- LaZn$_4$ (space group Cmcm, #63), r2SCAN-relaxed structure, c < a < b: HSE06 + Boltzmann transport with a constant mean free path (remark: not checked against measurements) Δρ$_⊥$/ρ$_0$ (orbital, averaged over three axes, Bλ = 100 T·nm) 2.7 %, Δρ$_⊥$/ρ$_0$ (orbital, averaged over three axes, Bλ = 1000 T·nm) 51 %, three-axis-averaged longitudinal orbital magnetoresistance at Bλ = 100 T·nm 1.2 %, three-axis-averaged longitudinal orbital magnetoresistance at Bλ = 1000 T·nm 18 %
- BaRu4Sb12 (space group Im-3), r2SCAN structure: r²SCAN + Boltzmann transport with a constant mean free path (remark: not checked against measurements) Δρ$_⊥$/ρ$_0$ (orbital, averaged over three axes, Bλ = 100 T·nm) 3.9 %, Δρ$_⊥$/ρ$_0$ (orbital, averaged over three axes, Bλ = 1000 T·nm) 75 %, three-axis-averaged longitudinal orbital magnetoresistance at Bλ = 100 T·nm 1.4 %, three-axis-averaged longitudinal orbital magnetoresistance at Bλ = 1000 T·nm 16 %
- Re$_2$N (space group P6$_3$/mmc, #194), r²SCAN geometry: LAK + Boltzmann transport with a constant mean free path (remark: not checked against measurements) Δρ$_⊥$/ρ$_0$ (orbital, averaged over three axes, Bλ = 100 T·nm) 0.86 %, Δρ$_⊥$/ρ$_0$ (orbital, averaged over three axes, Bλ = 1000 T·nm) 21 %, three-axis-averaged longitudinal orbital magnetoresistance at Bλ = 100 T·nm 0.18 %, three-axis-averaged longitudinal orbital magnetoresistance at Bλ = 1000 T·nm 2.3 %
- hexagonal ZrPt$_3$, r²SCAN geometry: r²SCAN + Boltzmann transport with a constant mean free path (remark: not checked against measurements) Δρ$_⊥$/ρ$_0$ (orbital, averaged over three axes, Bλ = 100 T·nm) 1.5 %, Δρ$_⊥$/ρ$_0$ (orbital, averaged over three axes, Bλ = 1000 T·nm) 62 %, three-axis-averaged longitudinal orbital magnetoresistance at Bλ = 100 T·nm 0.32 %, three-axis-averaged longitudinal orbital magnetoresistance at Bλ = 1000 T·nm 5.9 %
- half-Heusler MgCuBi (space group F-43m), r2SCAN structure: r²SCAN + Boltzmann transport with a constant mean free path (remark: not checked against measurements) Δρ$_⊥$/ρ$_0$ (orbital, averaged over three axes, Bλ = 100 T·nm) 1.9 %, Δρ$_⊥$/ρ$_0$ (orbital, averaged over three axes, Bλ = 1000 T·nm) 68 %, three-axis-averaged longitudinal orbital magnetoresistance at Bλ = 100 T·nm 1.5 %, three-axis-averaged longitudinal orbital magnetoresistance at Bλ = 1000 T·nm 23 %
- bcc Sr, r²SCAN geometry: HSE06 + Boltzmann transport with a constant mean free path (remark: not checked against measurements) Δρ$_⊥$/ρ$_0$ (orbital, averaged over three axes, Bλ = 100 T·nm) 4.0 %, Δρ$_⊥$/ρ$_0$ (orbital, averaged over three axes, Bλ = 1000 T·nm) 96 %, three-axis-averaged longitudinal orbital magnetoresistance at Bλ = 100 T·nm 3.7 %, three-axis-averaged longitudinal orbital magnetoresistance at Bλ = 1000 T·nm 87 %
- alpha′-Ag$_3$In (space group Pm$\bar{3}$m, #221), r²SCAN geometry: LAK + Boltzmann transport with a constant mean free path (remark: not checked against measurements) Δρ$_⊥$/ρ$_0$ (orbital, averaged over three axes, Bλ = 100 T·nm) 1.6 %, Δρ$_⊥$/ρ$_0$ (orbital, averaged over three axes, Bλ = 1000 T·nm) 38 %, three-axis-averaged longitudinal orbital magnetoresistance at Bλ = 100 T·nm 1.2 %, three-axis-averaged longitudinal orbital magnetoresistance at Bλ = 1000 T·nm 26 %
- Y$_5$Ge$_4$ (space group Cmce, #64), structure optimized with r2SCAN, axes chosen so that a > c > b: r²SCAN + Boltzmann transport with a constant mean free path (remark: not checked against measurements) Δρ$_⊥$/ρ$_0$ (orbital, averaged over three axes, Bλ = 100 T·nm) 1.5 %, Δρ$_⊥$/ρ$_0$ (orbital, averaged over three axes, Bλ = 1000 T·nm) 44 %, three-axis-averaged longitudinal orbital magnetoresistance at Bλ = 100 T·nm 0.95 %, three-axis-averaged longitudinal orbital magnetoresistance at Bλ = 1000 T·nm 21 %